DFT results

At the RPBE level, B diffusion along the coincidence interface of Ru(0001) with β-Si3N4(0001) (25:3 lattice match, 30° rotation, strains of 2.6% and 2.6% in Si3N4) (remark: the same calculation in r2SCAN missed its lab check; an idealized interface) shows an energy of the substitutional B above the most stable state of B there of 1.05 eV and an energy of the interstitial B above the most stable state of B there of 0.00 eV.